Calculated properties

DFT (r2SCAN) gives Si replacing C (SiC) in a sheet of CoC$_{4}$N$_{2}$H$_{4}$Cl$_{2}$ (1 in 8) (remark: doubtful: the run may have ended in a false, metastable or unconverged electronic or spin state) a total spin moment per cell of 4 Bohr magnetons and a highest spin magnetic moment among all atomic sites of 2.606 Bohr magnetons.

WC gives Mn replacing vanadium (Mn$_{V}$) in trigonal V$_{2}$AlF$_{9}$ (#164) (1 in 6) a total spin moment per cell of 14 Bohr magnetons and a highest spin magnetic moment among all atomic sites of 4.437 Bohr magnetons.

r²SCAN+rVV10 predicts that a neutral vacant O site (VO) (site 4 of 4) in triclinic Mg$_{2}$CuAs$_{2}$O$_{8}$ (#2) (26-atom cell) has a total spin moment per cell of 2 Bohr magnetons and a highest spin magnetic moment among all atomic sites of 0.690 Bohr magnetons.

DFT (r2SCAN) predicts that Au substituting for Hg (site 1 of 2) in MgCd3Hg2S6 (Cm) (1 in 6) has a total spin moment per cell of 1 Bohr magnetons and a highest spin magnetic moment among all atomic sites of 0.229 Bohr magnetons.

WC predicts that Te substituting for Ag in chalcopyrite AgGaS2 (I-42d) (25% Te) has a total spin moment per cell of 0.919 Bohr magnetons and a highest spin magnetic moment among all atomic sites of 0.240 Bohr magnetons.

r²SCAN+rVV10 gives Ti replacing Y (TiY) in tetragonal YAg$_{2}$Si$_{2}$ (#139) (1 in 5) (remark: doubtful) a total spin moment per cell of 1.123 Bohr magnetons.

TM gives a neutral vacant I site (VI) (site 2 of 2) in monoclinic Sr$_{4}$GeSeI$_{2}$ (#10) (32-atom cell) a total spin moment per cell of 0.994 Bohr magnetons and a highest spin magnetic moment among all atomic sites of 0.028 Bohr magnetons.

AM05 gives O replacing F (OF) (site 1 of 2) in tetragonal Li$_{2}$TiF$_{6}$ (#136) (8.33% O) a total spin moment per cell of 1 Bohr magnetons and a highest spin magnetic moment among all atomic sites of 0.760 Bohr magnetons.

TASK predicts that a neutral vacant Al site (VAl) (site 3 of 3) in rhombohedral Al$_{7}$NAs$_{6}$ (#146) (42-atom cell) (remark: doubtful: the moment doesn't fit the electron count, so bands are partly filled on this k-mesh) has a total spin moment per cell of 1.5 Bohr magnetons and a highest spin magnetic moment among all atomic sites of 0.273 Bohr magnetons.

DFT (PBEsol) predicts that a neutral vacant In site (VIn) (site 5 of 7) in monoclinic In$_{7}$GaP$_{7}$As (#6) (32-atom cell) (remark: doubtful: the moment doesn't fit the electron count, so bands are partly filled on this k-mesh) has a total spin moment per cell of 0.681 Bohr magnetons and a highest spin magnetic moment among all atomic sites of 0.123 Bohr magnetons.

DFT (PBEsol) predicts that neutral Ir on the Sn site (IrSn) in cubic TiMnIrSn (#216) (32-atom cell) has a total spin moment per cell of 1 Bohr magnetons and a highest spin magnetic moment among all atomic sites of 0.320 Bohr magnetons.

DFT (r2SCAN) predicts that a neutral P vacancy (site 2 of 2) in B4P2AsSb (R3m) (72-atom cell) has a total spin moment per cell of 1.006 Bohr magnetons and a highest spin magnetic moment among all atomic sites of 0.213 Bohr magnetons.

mBEEF predicts that In replacing Cd (InCd) in trigonal CsKCd$_{2}$Sb$_{2}$ (#164) (1 in 8) (remark: doubtful: the moment doesn't fit the electron count, so bands are partly filled on this k-mesh) has a total spin moment per cell of 0.555 Bohr magnetons and a highest spin magnetic moment among all atomic sites of 0.101 Bohr magnetons.

AM05 gives In replacing Nb (InNb) in fergusonite YNbO$_{4}$ (#15) (1 in 4) a total spin moment per cell of 2 Bohr magnetons and a highest spin magnetic moment among all atomic sites of 0.493 Bohr magnetons.

DFT (r2SCAN) predicts that a neutral I vacancy (next to 1 Mn) in Cs3MnI5 (I4/mcm) (36-atom cell) has a total spin moment per cell of 19 Bohr magnetons and a highest spin magnetic moment among all atomic sites of 4.516 Bohr magnetons.

hybrid DFT (HSE06) gives Sr replacing Rb (SrRb) (next to 3 Bi and 6 K) in hexagonal Rb$_{2}$K$_{4}$SbBi (#187) (25% Sr) (remark: doubtful) a total spin moment per cell of 0.500 Bohr magnetons and a highest spin magnetic moment among all atomic sites of 0.043 Bohr magnetons.

DFT (PBEsol) predicts that Pb replacing Li (PbLi) (site 1 of 3) in monoclinic Li$_{5}$ReO$_{6}$ (#12) (1 in 20) has a total spin moment per cell of 1 Bohr magnetons and a highest spin magnetic moment among all atomic sites of 0.137 Bohr magnetons.

TASK predicts that B replacing C (BC) in cubic LiCoC$_{4}$O$_{4}$ (#215) (12.5% B) has a total spin moment per cell of 1.002 Bohr magnetons and a highest spin magnetic moment among all atomic sites of 0.634 Bohr magnetons.

r²SCAN+D3(BJ) gives neutral P on the Ga site (PGa) (site 2 of 2) in tetragonal In$_{3}$Ga$_{3}$Al$_{2}$P$_{8}$ (#81) (32-atom cell) (remark: doubtful) a total spin moment per cell of 0.222 Bohr magnetons and a highest spin magnetic moment among all atomic sites of 0.033 Bohr magnetons.

DFT (PBEsol) predicts that S replacing Se (SSe) in rhombohedral NaGdSe$_{2}$ (#166) (12.5% S) has a total spin moment per cell of 28 Bohr magnetons and a highest spin magnetic moment among all atomic sites of 6.936 Bohr magnetons.

DFT (r2SCAN) predicts that Bi replacing Ba (BiBa) (10-fold site) in tetragonal Ba$_{3}$SiO$_{5}$ (#140) (1 in 12) has a total spin moment per cell of 1 Bohr magnetons.

DFT (r2SCAN) predicts that Ag replacing Rh (AgRh) in tetragonal HfRhNi$_{2}$ (#123) (1 in 8) (remark: doubtful: two programs disagree under PBEsol) has a total spin moment per cell of 3.432 Bohr magnetons.

r²SCANh predicts that P replacing Se (PSe) (site 5 of 5) in trigonal Mg$_{3}$Cd$_{3}$Se$_{5}$Te (#156) (1 in 20) (remark: doubtful) has a total spin moment per cell of 1 Bohr magnetons.

DFT (r2SCAN) gives Ge replacing Bi (GeBi) (site 2 of 3) in orthorhombic AgBi$_{3}$O$_{4}$Br$_{2}$ (#38) (1 in 9) a total spin moment per cell of 1 Bohr magnetons and a highest spin magnetic moment among all atomic sites of 0.196 Bohr magnetons.